With DFT (r2SCAN), we obtain for monoclinic MgGa$_2$GeO$_6$ [P2$_1$/c] a formation energy per atom of -2.21 eV atom⁻¹.
Calculations on an AuZn(100) (Pm$\bar{3}$m)/Ru(0001) (P6$_3$/mmc) stack, fit 4 with r2SCAN+rVV10 yield a separation work of 3.66 J m-2, a minimum distance across the interface d$_{min}$ of 2.58 Å and a work function difference (AuZn minus Ru) of -0.713 eV.
With HSE06 with spin-orbit coupling where it matters, over all directions, we obtain for zinc silicate-IV an effective mass of electrons of 0.38 m_e.
Calculations on a SrP(10$\bar{1}$0) (P$\bar{6}$2m)/CdS(110) (F$\bar{4}$3m) heterostructure with r2SCAN+rVV10 with HSE06 band edges yield a valence-band offset (SrP minus CdS) of 2.00 eV and a conduction-band offset (SrP minus CdS) of 1.02 eV.
With r2SCAN+rVV10 with HSE06 band edges, we obtain for P21/m V2O5(001) on F-43m InSb(110) a valence-band offset (V$_2$O$_5$ minus InSb) of -2.58 eV and a conduction-band offset (V$_2$O$_5$ minus InSb) of 0.167 eV.
Calculations on Im-3m Mo(110) on Ibam V6Si5(110) with r2SCAN+rVV10 yield a separation work of 4.77 J m-2, a minimum distance across the interface d$_{min}$ of 2.35 Å and a work function difference (Mo minus V$_6$Si$_5$) of -0.296 eV.
With r2SCAN+rVV10, we obtain for a Gd$_2$BiO$_2$(101) (I4/mmm)/C(0001) (P6$_3$/mmc) stack a separation work of 0.502 J m-2, a minimum distance across the interface d$_{min}$ of 2.83 Å and a work function difference (Gd$_2$BiO$_2$ minus C) of -2.23 eV.
Calculations on a BAs(111)B (F$\bar{4}$3m)/TiO$_2$(110) (P4$_2$/mnm) heterostructure with r2SCAN+rVV10 with HSE06 band edges yield a valence-band offset (BAs minus TiO$_2$) of 3.13 eV and a conduction-band offset (BAs minus TiO$_2$) of 1.51 eV.